{"compound": "tetragonal iridium nickel indium carbide (IrNi2InC)", "space_group": "P4/mmm", "method": "DFT-LDA", "volume [Å³/atom]": 12.0}
{"compound": "tetragonal cesium sodium selenide (CsNaSe)", "space_group": "P4/nmm", "method": "GAM", "remark": "without LO-TO splitting", "highest zone-center phonon frequency [cm-1]": 167}
{"compound": "cubic nickel gold telluride (NiAuTe)", "space_group": "F-43m", "method": "PET-OMat-S (machine-learned potential)", "lowest optical phonon at the zone centre (negative if imaginary) [cm⁻¹]": 83.39}
{"compound": "spinel cadmium indium oxide", "space_group": "Fd-3m", "system": "-2.4% biaxial strain in the (111) plane", "method": "MACE-MPA-0 (machine-learned potential)", "energy relative to the unstrained cell [meV/atom]": 11.84, "mean in-plane stress, positive in tension [GPa]": -5.598}
{"compound": "cubic lanthanum monoxide", "space_group": "I-43m", "method": "SOGGA", "density of states within about 0.2 eV of the Fermi level [states/eV per atom]": 0.714}
{"compound": "tetragonal Hf-Cu-Ru-Rh compound Hf8CuRuRh2", "space_group": "I4/mmm", "method": "r²SCAN", "formation energy [eV/atom]": -0.48}
{"compound": "orthorhombic Ba-Ca-Ag-Sn compound BaCaAg2Sn2", "space_group": "Imm2", "system": "-0.75% biaxial strain in the (100) plane", "method": "r²SCAN", "lowest optical phonon at the zone centre (negative if imaginary) [cm⁻¹]": 49.53}
{"compound": "trigonal zirconium platinum sulfide (ZrPt3S8)", "space_group": "P-3m1", "method": "r²SCAN+D3(BJ)", "remark": "without LO-TO splitting", "highest zone-center phonon frequency [cm-1]": 350}
{"compound": "cubic CSe", "space_group": "P213", "method": "vdW-DF-C09", "lowest optical phonon at the zone centre (negative if imaginary) [cm⁻¹]": 52.71}
{"compound": "KNbO3", "space_group": "P4mm", "system": "-1% uniaxial strain along [001]", "method": "HSE", "calculated smallest direct gap [eV]": 3.880}
{"compound": "cubic indium mononitride", "method": "GGA-PBEsol", "lattice constant a [Å]": 4.987, "density [g/cm³]": 6.900, "mean distance to the nearest neighbour [Å]": 2.159, "mean distance from N to its 4 nearest neighbours [Å]": 2.159, "experiment": "a = 4.98 Å (cubic, 300 K), density 6.97 g/cm³ (cubic, X-ray)"}
{"compound": "monoclinic GaAl3N3As", "space_group": "Cm", "system": "at 2 GPa", "method": "r²SCAN", "remark": "without LO-TO splitting", "highest zone-center phonon frequency [cm-1]": 658}
{"compound": "cubic digold sulfide", "space_group": "Pn-3m", "system": "at 4 GPa", "method": "M05-2X", "calculated smallest direct gap [eV]": 5.130}
{"compound": "NbCuZn", "space_group": "P-6m2", "method": "r²SCAN", "density [g/cm³]": 8.531, "mean distance to the nearest neighbour [Å]": 2.556, "lattice constant a [Å]": 4.246, "lattice constant c [Å]": 2.765, "mean distance from the Cu site to its 11 nearest neighbours [Å]": 2.707}
{"compound": "Ag2ICl", "space_group": "P4/mmm", "method": "HSE", "remark": "doubtful: it includes the strain energy of another functional's geometry", "energy of mixing from AgCl and AgI in the Fm-3m structure [meV/atom]": 18.88}
{"compound": "KLiS", "space_group": "P63/mmc", "method": "TPSS", "calculated band gap [eV]": 2.96}
{"compound": "tetragonal iron cobalt germanide (Fe3Co4Ge)", "space_group": "P4/mmm", "system": "at 2 GPa", "method": "r²SCAN", "lowest optical phonon at the zone centre (negative if imaginary) [cm⁻¹]": 161.4}
{"compound": "orthorhombic Hf2CN", "space_group": "Pmma", "method": "PET-OMat-S (machine-learned potential)", "formation energy [eV/atom]": -1.31}
{"compound": "monoclinic AgCuIn2S2Te2", "space_group": "C2", "method": "r²SCAN", "mean distance from S to its 4 nearest neighbours [Å]": 2.492}
{"compound": "Hf2S3Se", "space_group": "Pm", "system": "-1.5% biaxial strain in the (100) plane", "method": "HSE06+D3", "remark": "without LO-TO splitting", "highest zone-center phonon frequency [cm-1]": 335}
{"compound": "Al3B2P3As2", "space_group": "R3m", "system": "-0.75% biaxial strain in the (0001) plane", "method": "r²SCAN", "volume [Å³/atom]": 17.6}
{"compound": "Hf3ZrO2S2", "space_group": "P3m1", "method": "WC", "remark": "doubtful: it includes the strain energy of another functional's geometry", "formation energy [eV/atom]": -1.88}
{"compound": "orthorhombic Ba2Rh4Ga2AsP", "space_group": "Amm2", "method": "HISS+SOC", "calculated band gap [eV]": 0.00}
{"compound": "orthorhombic rubidium sodium lithium iodide (Rb3NaLiI5)", "space_group": "Imm2", "method": "HSE", "mean distance from Na to its 5 nearest neighbours [Å]": 3.097}